{"compound": "Ga1 Li1 Sc2", "space_group": "#139", "method": "r²SCAN", "average DOS within approximately ±0.4 eV of the Fermi level [states/eV per atom]": 0.746, "Γ-point frequency of the computational cell's topmost phonon branch [cm-1]": 371.7}
{"compound": "Y3HfZr2P6", "space_group": "C2/m", "method": "r²SCAN", "average DOS within approximately ±0.4 eV of the Fermi level [states/eV per atom]": 0.354, "Γ-point frequency of the computational cell's topmost phonon branch [cm-1]": 350.1, "energy relative to the composition-weighted average of YHfP2 and YZrP2 in their R-3m forms [meV per atom]": -0.38}
{"compound": "B8 Ca1 Hf1 Nb2", "space_group": "#71", "method": "r²SCAN", "average DOS within approximately ±0.4 eV of the Fermi level [states/eV per atom]": 0.151}
{"compound": "Fe1 In3", "space_group": "#136", "system": "lattice parameters set to RuIn3 values", "method": "mBEEF", "average DOS within approximately ±0.4 eV of the Fermi level [states/eV per atom]": 0.458, "degree of spin polarisation around E_F [%]": -0.49, "largest local spin magnetic moment μ_spin [Bohr magnetons]": 2.363}